Computed values

a SnSe(100) (Pnma)/cubic ZnSe(110) junction was studied in r²SCAN+rVV10 with HSE06 band edges, where its valence offset (film less substrate) equals 1.41 eV and its conduction offset (film less substrate) equals 0.05 eV. Within r²SCAN+rVV10 with HSE06 band edges, a cubic BAs(110)/rhombohedral BaTiO3(11-20) junction is found to have a valence offset (film less substrate) of 3.26 eV and a conduction offset (film less substrate) of 1.35 eV. the Ge0.9Ti0.1O2/GaN interface was studied in r²SCAN with hybrid band edges (remark: a learned potential made the glass), where its hole barrier equals 2.372 eV. crystalline ZrC on Al2O3, with 4.5 interfacial O atoms per nm² was studied in r2SCAN (remark: a learned potential made the glass), where its work function of the parted electrode equals 4.492 eV. Within r²SCAN+rVV10, cubic InSb(110) on top of tetragonal CdZnTe2(100) [zincblende (110)] is found to have a work of separation of 0.93 J/m², a shortest distance across of 2.60 Å and an interface dipole of -0.18 eV. F-43m BAs(110) on Fd-3m ZnAl2O4(110) was studied in r²SCAN+rVV10, where its work of separation equals 1.67 J/m², its shortest distance across equals 1.44 Å and its interface dipole equals 0.40 eV. Pm-3n V3Ge(110) on Pnna BiTaO4(110) was studied in r²SCAN+rVV10 (remark: this method failed a lab check: work of separation), where its work of separation equals 4.44 J/m². a tetragonal Ba2PbO4(001)/orthorhombic Ag3PS4(100) junction was studied in r²SCAN+rVV10 with HSE06 band edges, where its valence offset (film less substrate) equals -0.41 eV and its conduction offset (film less substrate) equals -0.29 eV. Within r²SCAN+rVV10, cubic LaSb(100) on top of tetragonal NdOBr(001) (remark: this method failed a lab check: work of separation) is found to have a work of separation of 0.26 J/m². Within dielectric-dependent PBE0, the Ga0.6Ti0.4O1.7/1L-WSe2 interface (remark: a learned potential made the glass; this method failed its lab check) is found to have a calculated insulator gap of 5.566 eV. Within HSE06 + spin-orbit coupling, the junction between Al0.875Ga0.125As and In0.375Ga0.625P grown on GaAs(001) is found to have an electron barrier from the first layer into the second of 0.042 eV, a hole barrier from the first layer into the second of -0.056 eV, a calculated first layer's gap of 1.965 eV and a calculated second layer's gap of 1.951 eV. a Nb2AlC/Ge(001) Schottky junction was studied in r²SCAN with HSE06 band edges (remark: this method failed its lab check), where its electron barrier equals 0.50 eV and its hole barrier equals 0.15 eV. Within r²SCAN+rVV10, hexagonal Tm(0001) on top of cubic ZrO2(111) is found to have a shortest distance across of 2.13 Å and an interface dipole of 0.01 eV. Within r²SCAN+rVV10, bilayer SrThBr6 is found to have a work of separation of 0.44 J/m², a shear stiffness of 57.6 GPa/nm and a gap between the layers' outermost nuclei of 1.196 Å. Within r²SCAN+rVV10 with HSE06 band edges, a rhombohedral B(01-12)/orthorhombic GeAsSe(001) junction is found to have a valence offset (film less substrate) of 0.39 eV and a conduction offset (film less substrate) of 0.17 eV. Within r²SCAN with HSE06 band edges, largely disordered MgV on amorphous HfO2 (remark: a learned potential made the glass; doubtful) is found to have a hole barrier of 4.536 eV.